Ba2BiSbO6 (space group C2/m) by r²SCAN -> electrons per atom (filled shells, Ba 5p) 5.9, band centre from the valence band top (filled shells, Ba 5p) -11.71 eV, electrons per atom (filled shells, Bi 6s) 1.7, band centre from the valence band top (filled shells, Bi 6s) -8.17 eV, electrons per atom (filled shells, Bi 6p) 1.3, band centre from the valence band top (filled shells, Bi 6p) -4.72 eV
Sr2OsO6 (space group P2_1/c) by HSE06 -> calculated band gap 2.38 eV